Computed values

Calculations on Ra2BiNbO6 (R-3) with DFT-r2SCAN yield an electron effective mass of 1.15 m0.
With DFT-r2SCAN, we obtain for PbMoO4 (#63) an electron effective mass of 2.31 m0.
With DFT-r2SCAN, we obtain for Mg2ScSbO6 (#146) an electron effective mass of 0.54 m0.
With r2SCAN+rVV10, we obtain for Tl4SrSe3 (#140) an electron effective mass of 0.20 m0.
With r2SCAN+rVV10, we obtain for Cd7Se6Cl2 (#6) an electron effective mass of 0.17 m0.
With DFT-r2SCAN, we obtain for Cs2Pt (#164) an electron effective mass of 0.67 m0.
With r2SCAN+U+rVV10, we obtain for MnBr2 (#58) an electron effective mass of 0.75 m0.
Calculations on ordered Sn0.5Ge0.5Te (#160) with r2SCAN+rVV10 yield an electron effective mass of 0.20 m0.
With DFT-r2SCAN, we obtain for KZn4AsP2 (#166) an electron effective mass of 0.32 m0.
Calculations on Cs2Sn2O3 (Pm-3m) with r2SCAN+rVV10 yield an electron effective mass of 1.21 m0.
With DFT-r2SCAN, we obtain for wurtzite CdS an electron effective mass of 0.17 m0. In the lab, it shows an electron mass of 0.21 m_e (average weighted mass).
Calculations on Rb2AgPdCl5 (#65) with DFT-r2SCAN yield an electron effective mass of 1.78 m0.